r2SCAN on HSE06 geometries run on baddeleyite-type hafnium dioxide, pair made of a La-for-Hf substitution and a W-for-Hf substitution, charge -2, spin 3/2, about C1 symmetry, nucleus: Hf with 7 O at 2.04 to 2.23 Å, 3.35 Å from the atom with the most spin (remark: hardly checked against measurements for such a metal; the isotropic part lacks core polarization) finished: ¹⁷⁷Hf Fermi contact hyperfine interaction = 4.58 MHz, dipolar ¹⁷⁷Hf hyperfine coupling constant T (A∥ = a_iso + 2T) = -0.12 MHz
rev-vdW-DF2 run on clean Ir(111) surface, band of the Ir-C stretch of CH2 bonded to C and Ir (one mode per cell) at the reacting site before the step Et* + H* → C2H6 (earlier: C2H6 dissociates at a bond to H), slab model with a cell area of 1.0 nm² (remark: not checked against measurements) finished: per-cell infrared absorption intensity for light polarized normal to the surface = 0.5 km/mol
rev-vdW-DF2 run on the reaction CH3OH* → CH2OH* + H* on Ru(10-15) precovered with 0.6 cymene per nm², 1.69 nm² cell, cymene: p-cymene (remark: this method missed its lab check on clean surfaces' barriers; the search may have missed a lower arrangement of the layer; any barrier to entering the layer is left out) finished: apparent activation barrier, referenced to the gas-phase reactant = -0.57 eV
r2SCAN molecular dynamics run on reconstructed variant of F-bearing amorphous SiO2, one impact of a neutral 50 eV Ar atom, incident at 30° from the normal, on a line that passes 1.22 Å from F at the top and 0.88 Å from O 3.1 Å below the top, slab at 0 K, depths below the host's highest atom, negative above it (remark: one trajectory, not a mean; a learned potential made the glass) finished: nearest-neighbor distance dNN of the projectile at 199 fs = 3.76 Å
transition-state theory on r2SCAN+rVV10 run on diamond(100)-(2×1):H, one H per dimer carbon atom, etch step (*C)2(*CH)CH + HF(g) → (*C)2CHF + *CH2 (HF breaking the C-C dimer bond), lateral cell size: 1.01 nm² (remark: this method missed its lab check on barriers) finished: log₁₀[r(1 Torr, 25 °C)/s⁻¹] for reaction from the gas phase (r per free site) = -38.4, log₁₀[r(1 Torr, 250 °C)/s⁻¹] for reaction from the gas phase (r per free site) = -20.4, log₁₀[r(1 Torr, 600 °C)/s⁻¹] for reaction from the gas phase (r per free site) = -10.7, log10 k (k in s⁻¹, reaction from the adsorbed state, 25 °C) = -32.6, log10 k (k in s⁻¹, reaction from the adsorbed state, 250 °C) = -13.6
HSE06 (relaxed in HSE06) run on interstitial N2 in a-InGaZnO with In:Ga:Zn = 4:1:1, average over sites adjacent to voids (remark: a learned potential made the glass; not checked against measurements; a lower hop is often missed; one hop doesn't show how mobile it is) finished: barrier height of the easiest single hop of N2 to a new site, charge state 0 = 1.92 eV
BEEF-vdW on rev-vdW-DF2 geometries run on bare Rh(111), ordered monolayer of the carboxylic acid C12H24O3 (R-COOH → RCOO* + ½ H2, R = 11-hydroxyundecyl), 5.36 molecules per nm², 1 per cell (remark: this kind of calculation missed its lab check; such changes were mostly too negative) finished: ΔWF upon coating = -1.84 eV
r2SCAN+rVV10 run on Zn2SiO4 (amorphous), reaction Si-O + H2 → Si-H + H-O of one molecule with one Si-O bond, Si–O scission at a site chosen as representative, 1.68 Å bond, target Si bound to 4 O, leaving-group O shared by 1 Si and 3 Zn at 87°, 108° and 108° to the cleaved bond (remark: not checked against measurements; a learned potential made the glass; the search is unsure in glasses with a metal) finished: E(pre-reaction complex) − E(empty glass) − E(free molecule) = 0.04 eV